Computed values

r2SCAN gives rhombohedral ordered Ga0.8Al0.2As0.2P0.8 (space group R3m) a crystal density of 4.030 g/cc, a mean nearest-neighbour distance of 2.370 Å, a unit cell dimension a of 3.889 Å, a lattice parameter c of 47.62 Å and an average distance from the P site to its 4 nearest neighbors of 2.372 Å.
r2SCAN predicts that trigonal MgZn2S3 (space group P-3m1) has a crystal density of 4.169 g/cc, a mean nearest-neighbour distance of 2.545 Å, a unit cell dimension a of 3.615 Å, a lattice parameter c of 8.841 Å and an average distance from the S site to its 6 nearest neighbors of 2.555 Å.
r2SCAN gives orthorhombic Hf3PbC (space group Cmcm) a crystal density of 13.36 g/cc, a mean nearest-neighbour distance of 2.423 Å, a unit cell dimension a of 3.394 Å, a lattice parameter b of 12.30 Å, a lattice parameter c of 8.985 Å and an average distance from the Pb site to its 8 nearest neighbors of 3.047 Å.
r2SCAN gives Cd5PbSSe5 (space group R3) a crystal density of 5.563 g/cc, a mean nearest-neighbour distance of 2.644 Å, a unit cell dimension a of 7.645 Å, a lattice parameter c of 21.17 Å and an average distance from the Pb site to its 4 nearest neighbors of 2.920 Å.